formula  space group  case  method  remark  result  experimental value
orthorhombic Ga$_4$N$_3$Sb  Amm2  -  DFT-PBEsol  -  density 5.892 g/cm³; mean distance to the nearest neighbour 2.028 Å; lattice constant a 3.253 Å; lattice constant b 7.514 Å; lattice constant c 10.21 Å; mean distance from the N site to its 4 nearest neighbours 2.071 Å  -
monoclinic In$_2$GeSiO$_7$  Cm  -  DFT-PBEsol  doubtful  hole mass (harmonic mean over directions) 2.240 m_e  -
tetragonal YCr$_9$Si$_4$  I4/mcm  -  DFT-PBE  -  formation energy -0.21 eV/atom  -
trigonal InGaSbCl  P3m1  at 3 gigapascals  rev-vdW-DF2  -  density of states within about 0.2 eV of the Fermi level 0.352 states/eV per atom  -
CsHgSb  P63/mmc  -  DFT-PBE  doubtful: the smearing may have much effect on the result  shear modulus (Hill average) 8.93 GPa; Young's modulus (Hill average) 23.21 GPa; elastic constant C11 43.53 GPa; elastic constant C12 27.61 GPa; Poisson's ratio (Hill average) 0.299; longitudinal speed of sound in a polycrystal 2.291 km/s  -
rhombohedral CdGeN$_2$  R3m  -  DFT-PBEsol  -  volume 13.5 Å³/atom  -
rhombohedral Ni$_6$Al$_7$In$_2$  R3  -2.4% strain applied along the [1$\bar{1}$00] axis  RPBE  -  density of states within about 0.4 eV of the Fermi level 0.296 states/eV per atom  -
cubic SrCo$_2$  Fd$\bar{3}$m  -  DFT (LDA)  -  formation energy 0.37 eV/atom  -
CrRe13B6  P3m1  -  DFT-PBE  -  formation energy -0.23 eV/atom  -
InAl3O6  R3  -  vdW-DF  -  calculated smallest direct gap 3.372 eV  -
tetragonal CuAlSiSe$_4$  I$\bar{4}$  -  DFT-PBE  -  volume 23.3 Å³/atom  -
rhombohedral Cd$_4$ZnO$_5$  R$\bar{3}$m  +1.6% equibiaxial strain in (0001)  DFT-PBEsol  -  volume 12.5 Å³/atom  -
trigonal Mo$_2$S$_3$Se  P3m1  +1.2% strain applied along the [11$\bar{2}$0] axis  PBE+D3(BJ)  -  mean transverse strain -0.221 %  -
rhombohedral CoPd  R$\bar{3}$m  -  DFT (LDA)  -  net magnetic moment 1.03 μB/atom  CoPd (phase not stated): saturation moment per atom 1.16 μB
trigonal ScGaN$_2$  P$\bar{3}$m1  -  DFT-PBEsol  -  calculated band gap 0.48 eV  -
rhombohedral La$_5$YO$_9$  R3  -  DFT-PBEsol  doubtful: it includes the strain energy of another functional's geometry  formation energy -3.67 eV/atom  -